Crystal & System & Functional & Remark & Bader charge of O (ground state) [e] & Bader charge of O (with the core hole, counting its charge) [e] & Adsorbate's gain of Bader electrons with the core hole (which overstates the charge transfer) \\
\hline
amorphous SiO2 surface at a coverage of 4.1 OH per nm² & O atom (in a molecule with no bond to the surface; bonded to P; accepting 2 H bonds from O) of intact adsorbed BuPO3H2, coverage 0.69 per nm² & r²SCAN on r²SCAN+rVV10 geometries & one small patch, and a learned potential made the glass; the surface is metastable, as it has a lower form & -1.50 & -0.84 & 0.10 \\